{"compound": "NaBNH5", "space_group": "Pbca", "method": "r2SCAN+rVV10 shifted to the HSE06 gap", "refractive index at 589 nm (along a)": 1.58, "refractive index at 589 nm (along b)": 1.57, "refractive index at 589 nm (along c)": 1.56}